Calculated properties

orthorhombic Ba2PtBi3 (space group Fmmm) | r2SCAN+rVV10 | absorption of a small sphere in water (400 to 700 nm) 16 μm²/μm³ | absorption of a small sphere in water (700 to 1350 nm) 6.9 μm²/μm³
orthorhombic La2Zn3Sn3 (space group Pmmm) | r²SCAN | computed band gap with spin-orbit coupling 0.00 eV
triclinic C13H10N2O6S (space group P-1) | r2SCAN+rVV10 | mean Bader basin volume (C) 10.0 Å³ | mean Bader basin volume (H) 5.2 Å³ | mean Bader basin volume (O) 16.5 Å³ | mean Bader basin volume (N) 10.2 Å³ | mean Bader basin volume (S) 5.5 Å³
orthorhombic CsMnInF6 (space group Imma) | r2SCAN+U | hole mass (along a) 16 m_e
monoclinic Lu2Si2O7 (space group P21/c) | r²SCAN | electron density of states mass 0.47 m_e | effective density of conduction states at 300 K 8.1e+18 per cm³ | distance to the next conduction band 1.18 eV | hole mass 2.9 m_e | hole density of states mass 4.5 m_e | effective density of valence states at 300 K 2.4e+20 per cm³
trigonal CsCrSnCl6 (space group P312) | r2SCAN+U+rVV10 | largest spin moment within a sphere 2.73 μB
rhombohedral SrPd12Si6 (space group R-3m) | r²SCAN | volume 16.1 Å³/atom
W3NiB3 (space group Cmcm) | r²SCAN | states at Fermi level with spin-orbit coupling 0.29 per eV per atom | cohesive energy with spin-orbit coupling 6.99 eV/atom
orthorhombic ordered Na0.5Li0.5ScF4 (space group Cmmm) | HSE06 | computed least direct gap 8.46 eV | computed band gap with spin-orbit coupling 8.46 eV
tetragonal Pt3Ga (space group I4/mcm) | r²SCAN (remark: metallic, and in good metals electrons carry most of the heat) | bulk over shear modulus 3.67 | longitudinal sound speed 4.18 km/s | transverse sound speed 1.87 km/s | mean sound speed 2.11 km/s | Debye temperature 255 K | minimum lattice thermal conductivity 0.73 W/(m K)
Pt2Cu5Au2 (space group C2/m) | r²SCAN | mean interband ε2 from 800 to 2500 nm 35
Ti2NbMn (space group P4/mmm) | r²SCAN | elastic constant (C11) 300 GPa | elastic constant (C12) 96.7 GPa | elastic constant (C13) 106 GPa | elastic constant (C33) 218 GPa | elastic constant (C44) 50.3 GPa | elastic constant (C66) 28.0 GPa